Simulation summary

Formula & System & Method & Remark & Defect transition level (+1/0) above EV of GaN [eV] \\
\hline
interstitial hydrogen near the interfaces of Si₃N₄ with the two polar faces of GaN & 5.4 Å into the GaN from interface 2, the N face, (000-1), of GaN against Si3N4, bonded to 1 Ga + 1 N at charge +1, bonded to 3 Ga at charge -1 & HISS & one site in one model; one charge is only metastable; the H stays a proton, with its electrons on the stack's own atoms; the same calculation in HSE06 missed its lab check & 4.08 \\